Computed values

orthorhombic CuO2Sr, +2% uniaxial strain along [010]
functional: r2SCAN+rVV10
V/N: 13.4 A^3/atom

CrGeMnV in F-43m, #216, -2.4% uniaxial strain along [110]
functional: PET-OMat-S (machine-learned potential)
V/N: 12.4 A^3/atom